According to DFT-r2SCAN, V substituting for Mn (site 2 of 4) in Mn13Si3 (Pm-3m) (1 in 26) (remark: doubtful) has a lattice constant a of 5.712 Å, a mean distance from the doped site to its 8 nearest neighbours of 2.485 Å and a change in volume per atom of -0.074 %. According to DFT-r2SCAN, a Mg(Pd) center in B2 PdCu (1/16 substitution) has a lattice constant a of 2.983 Å, a mean distance from the doped site to its 8 nearest neighbours of 2.619 Å and a change in volume per atom of 0.342 %. According to DFT-PBEsol, moncheite (platinum ditelluride) has a lattice constant a of 4.046 Å and a lattice constant c of 5.148 Å. As measured, PtTe2 (P-3m1) has a = 4, c = 5.19 Å (hexagonal). At the DFT-r2SCAN level, Ba₂SrAg (R3m, rhombohedral) shows a lattice constant a of 4.622 Å and a lattice constant c of 34.33 Å. At the DFT-r2SCAN level, ZrSn₂PtS₈ (C2/m, monoclinic) shows a lattice constant a of 12.51 Å, a lattice constant b of 7.396 Å and a lattice constant c of 7.137 Å. According to DFT-r2SCAN, YRhBi₂ (P4/nmm, tetragonal) has a lattice constant a of 4.563 Å and a lattice constant c of 9.492 Å. At the DFT-r2SCAN level, Pd substituting for Pt in Hf2V3Pt (R-3m) (1 in 4) shows a lattice constant a of 5.080 Å, a lattice constant c of 13.10 Å, a mean distance from the doped site to its 12 nearest neighbours of 2.810 Å and a change in volume per atom of 0.029 %. According to DFT-r2SCAN, a Sb(W) center in D019 WIr₃ (with 25% antimony) has a lattice constant a of 5.530 Å, a lattice constant c of 4.437 Å, a mean distance from the doped site to its 12 nearest neighbours of 2.776 Å and a change in volume per atom of 1.697 %.